| Crystal | System | Method | Remark | Harmonic frequency [cm-1] |
|---|---|---|---|---|
| α-cristobalite SiO2(101) with 4.9 single silanols per nm² | band of the bend of OH bonded to Si and Ta (mixed with the Si-O stretch of OH bonded to Si and Ta; motion of the slab's own bonds; one mode per cell) at the reacting site before the step Ta-O-H* + HfCl4 → Ta-O-HfCl3* + HCl (earlier: TaCl5 binds at O-H and loses Cl as HCl, then H2O replaces the grafted group's Cl with OH, releasing HCl (four times)), 1.6 nm² cell | r²SCAN+rVV10 | such values missed their lab check in r2SCAN+rVV10 | 920 |